Formula & Symmetry & System & Functional & DOS near E_F (about ±0.4 eV) [states/eV per atom] \\
\hline
Rh3Pt5 & I4/mmm, no. 139 & silver-on-platinum substitution (next to 6 Pt and 6 Rh), 1/20 substitution & HSE06 & 1.128 \\